According to DD-RSH-CAM, a $\mathrm{Re_{Si}}$ center in Si (remark: a charge may not be stable) has a highest stable charge of 1 e.
According to rev-vdW-DF2, Br–H bond scission in adsorbed HBr to give adatoms on nitrogen-precovered Mo(110) (8.0 N atoms/nm²) (1.12 nm² cell) (remark: this method missed its lab check on clean surfaces' barriers; the layer rearranges into a higher form than its reference, and a lower one may exist; the barrier may be far too high, as the top wasn't joined to the reactant; any barrier to entering the layer is left out; no saddle, as the path falls straight to the products) has an energy of the proposed path's top relative to the gas-phase reactant of 0.23 eV.